{"formula": "OSc2", "sg": "No. 141", "xc": "DFT-PBEsol", "calculated band gap [eV]": 0.00}
{"formula": "CdHg2Se3", "sg": "P3m1", "xc": "DFT (LDA)", "calculated band gap [eV]": 0.00}
{"formula": "Cl4Ir4OS3", "sg": "No. 156", "xc": "hybrid DFT (HSE06)", "calculated band gap [eV]": 2.41}
{"formula": "YPd", "sg": "Cmcm", "case": "-1.2% uniaxial strain along [010]", "xc": "HSE03", "calculated band gap [eV]": 0.00}
{"formula": "AgCu4", "sg": "No. 87", "xc": "DFT-PBEsol", "calculated band gap [eV]": 0.00}
{"formula": "BaGe2P2", "sg": "No. 12", "xc": "hybrid DFT (HSE06)", "calculated band gap [eV]": 0.00}
{"formula": "SSeZr", "sg": "No. 156", "xc": "HSE06+D3", "calculated band gap [eV]": 1.33, "observed": "SSeZr (P-3m1): band gap 1.46 eV (single crystal, n-type, approximate)"}
{"formula": "chalcopyrite AlCuSe2", "xc": "LC-ωPBE", "calculated band gap [eV]": 7.18, "observed": "band gap 2.72 eV (298 K, direct)"}